DFT results

Formula  Space group  Method  Remark  Result
TaZrS4  P2/m  PBE+D3(BJ)  -  unit cell dimension a 5.742 Å; b lattice parameter 3.455 Å; cell length c 6.023 Å; mass per unit volume 5.564 g cm⁻³; mean nearest-neighbour (NN) spacing 2.483 Å; conventional unit-cell parameter β 90.29 degrees
MoSi$_6$W$_2$  C222, #21  r2SCAN  doubtful: it includes the strain energy of another functional's geometry  E$_f$ -0.30 eV per atom